Simulation summary

ScGa2AlO6 in Cm, no. 8 (+4.5% biaxial strain in the (001) plane) was studied in r²SCAN, where its theoretical Eg equals 3.49 eV.